Crystal, Symmetry, Method, Remark, Energy of mixing from Ba2TiSnO6 and Sr2TiSnO6 in the Fm-3m structure [meV/atom]
SnTiSrBaO6, F-43m, r2SCAN, doubtful: the cell and its end members may not have kept one structure, 5.412